Simulation summary

At the r2SCAN + T-matrix and Boltzmann transport level, interstitial Al in beta-Ga2O3 (C2/m) (charge +3, no free-carrier scattering, 1e20 defects/cm³, averaged over directions) (remark: this method missed its lab check on dopants that give free carriers; the defect's scattering is probably a little low; probably a little high, from the phonon mesh) shows a lattice thermal conductivity suppression (1 − κL/κL,0) at 300 K of 33 % and a 1/κ_defective − 1/κ_pristine at 300 K of 27 m K/kW.